AlInSb2 (R3m) by optPBE-vdW -> lowest q = 0 optical phonon frequency ν_opt (minus sign if imaginary) 28.70 cm-1